Relaxed structures from a DFT study of gaseous CrO2(OH)(OtBu); name: (tert-butoxo)(hydroxo)dioxochromium

They can include metastable forms and fragments. An ion may have rearranged or come apart. Learned potentials proposed many of the starting structures.

The neutral form of CrO2(OH)(OtBu) (4 C, 1 Cr, 10 H and 4 O atoms, singlet), relaxed in ωB97X-D3(BJ):
19
pbc="F F F"
Cr -1.369 -1.664 0.549
O -2.763 -2.105 0.055
O -0.285 -2.683 0.127
O -1.355 -1.569 2.303
H -2.22 -1.396 2.699
C -0.039 1.986 -0.524
C 0.259 0.499 -0.345
C 1.16 0.259 0.866
C 0.841 -0.112 -1.616
O -1.04 -0.111 -0.11
H -0.494 2.4 0.388
H 0.892 2.536 -0.733
H -0.734 2.14 -1.363
H 0.675 0.622 1.785
H 2.112 0.796 0.737
H 1.386 -0.811 0.988
H 0.994 -1.195 -1.496
H 1.815 0.35 -1.843
H 0.165 0.058 -2.467

The cation of CrO2(OH)(OtBu) (4 C, 1 Cr, 10 H and 4 O atoms, charge +1, doublet), relaxed in ωB97X-D3(BJ):
19
pbc="F F F"
Cr -1.29 -1.832 0.374
O -1.418 -2.333 -1.064
O -0.113 -2.526 1.068
O -2.724 -1.993 1.284
H -3.588 -2.165 0.87
C -0.028 2.031 -0.567
C 0.261 0.576 -0.205
C 1.172 0.64 1.23
C 1.068 -0.227 -1.211
O -0.843 -0.03 0.273
H -0.598 2.536 0.225
H 0.909 2.571 -0.755
H -0.63 2.031 -1.49
H 0.597 1.21 1.968
H 2.074 1.165 0.888
H 1.365 -0.394 1.539
H 1.356 -1.214 -0.821
H 1.977 0.323 -1.493
H 0.452 -0.369 -2.114

The anion of CrO2(OH)(OtBu) (4 C, 1 Cr, 10 H and 4 O atoms, charge -1, doublet), relaxed in ωB97X-D3(BJ):
19
pbc="F F F"
Cr -0.89 2.087 0.414
O -2.188 1.862 1.296
O -1.111 2.355 -1.138
O 0.24 3.32 1.173
H 1.058 2.847 1.37
C 1.054 -1.534 0.763
C 0.213 -0.531 -0.041
C 0.788 -0.373 -1.457
C -1.242 -1.022 -0.116
O 0.301 0.703 0.636
H 2.087 -1.161 0.856
H 0.637 -1.642 1.777
H 1.077 -2.526 0.279
H 0.228 0.409 -1.993
H 0.73 -1.318 -2.027
H 1.843 -0.06 -1.397
H -1.295 -2.033 -0.557
H -1.683 -1.044 0.892
H -1.847 -0.339 -0.732

The neutral form of CrO(OH)(OtBu) (4 C, 1 Cr, 10 H and 3 O atoms, triplet), relaxed in ωB97X-D3(BJ):
18
pbc="F F F"
Cr 1.099 0.978 1.831
O 1.26 2.452 1.391
O 2.201 0.189 2.99
H 3.067 0.524 3.243
C -1.119 -1.614 -0.433
C -0.438 -0.25 -0.32
C -1.406 0.883 -0.662
C 0.812 -0.187 -1.202
O -0.04 -0.104 1.05
H -1.987 -1.661 0.242
H -1.465 -1.792 -1.464
H -0.419 -2.415 -0.153
H -2.284 0.846 0.001
H -0.912 1.859 -0.534
H -1.751 0.802 -1.705
H 0.554 -0.34 -2.262
H 1.299 0.798 -1.112
H 1.529 -0.967 -0.903

The cation of CrO(OH)(OtBu) (4 C, 1 Cr, 10 H and 3 O atoms, charge +1, doublet), relaxed in ωB97X-D3(BJ):
18
pbc="F F F"
Cr 1.227 0.89 1.856
O 0.365 2.095 2.174
O 2.067 0.1 3.102
H 2.126 0.258 4.06
C -0.933 -1.472 -0.194
C -0.215 -0.183 -0.566
C -1.119 1.035 -0.575
C 0.637 -0.315 -1.822
O 0.797 0.012 0.532
H -1.475 -1.367 0.758
H -1.668 -1.7 -0.981
H -0.229 -2.313 -0.124
H -1.673 1.134 0.371
H -0.551 1.958 -0.766
H -1.857 0.921 -1.383
H -0.034 -0.502 -2.675
H 1.198 0.609 -2.024
H 1.336 -1.16 -1.741

The anion of CrO(OH)(OtBu) (4 C, 1 Cr, 10 H and 3 O atoms, charge -1, quartet), relaxed in ωB97X-D3(BJ):
18
pbc="F F F"
Cr 1.693 0.884 1.361
O 1.808 2.394 0.74
O 3.13 0.091 2.285
H 3.413 0.532 3.091
C -1.504 -1.41 -0.065
C -0.527 -0.227 -0.175
C -1.293 1.059 -0.528
C 0.513 -0.518 -1.273
O 0.098 -0.067 1.068
H -2.229 -1.215 0.741
H -2.056 -1.579 -1.007
H -0.95 -2.328 0.191
H -2.057 1.258 0.242
H -0.589 1.906 -0.536
H -1.793 0.988 -1.511
H 0.037 -0.699 -2.254
H 1.201 0.338 -1.372
H 1.105 -1.407 -0.998

The neutral form of CrO2(OtBu) (4 C, 1 Cr, 9 H and 3 O atoms, doublet), relaxed in ωB97X-D3(BJ):
17
pbc="F F F"
Cr -2.592 -0.511 -0.152
O -3.579 -1.566 -0.743
O -3.211 0.777 0.476
C 0.995 0.206 -1.389
C 0.348 -0.066 -0.031
C 1.19 -1.028 0.806
C 0.069 1.231 0.724
O -0.891 -0.748 -0.305
H 1.97 0.699 -1.255
H 1.147 -0.736 -1.935
H 0.353 0.863 -1.995
H 1.343 -1.974 0.265
H 0.688 -1.248 1.761
H 2.173 -0.583 1.024
H 1.012 1.755 0.941
H -0.572 1.901 0.13
H -0.442 1.027 1.677

The cation of CrO2(OtBu) (4 C, 1 Cr, 9 H and 3 O atoms, charge +1, singlet), relaxed in ωB97X-D3(BJ):
17
pbc="F F F"
Cr -1.529 -1.617 1.346
O -1.408 -2.685 0.26
O -2.981 -1.439 1.781
C -0.505 0.263 -1.375
C 0.219 0.3 -0.037
C 1.395 -0.66 0.044
C 0.553 1.708 0.428
O -0.806 -0.177 0.982
H 0.178 0.65 -2.145
H -0.783 -0.764 -1.658
H -1.401 0.9 -1.359
H 1.113 -1.678 -0.267
H 1.828 -0.677 1.056
H 2.18 -0.314 -0.645
H 1.288 2.137 -0.271
H -0.34 2.348 0.427
H 0.998 1.703 1.433

The anion of CrO2(OtBu) (4 C, 1 Cr, 9 H and 3 O atoms, charge -1, triplet), relaxed in ωB97X-D3(BJ):
17
pbc="F F F"
Cr -2.42 -0.857 -0.554
O -2.422 -0.179 -2.021
O -3.702 -1.35 0.288
C 0.96 -0.172 -1.209
C 0.299 -0.095 0.177
C 1.323 -0.448 1.268
C -0.234 1.329 0.413
O -0.741 -1.032 0.257
H 1.786 0.556 -1.313
H 1.362 -1.186 -1.372
H 0.202 0.027 -1.983
H 1.682 -1.479 1.118
H 0.843 -0.397 2.259
H 2.191 0.236 1.256
H 0.579 2.077 0.415
H -0.951 1.596 -0.381
H -0.757 1.374 1.383
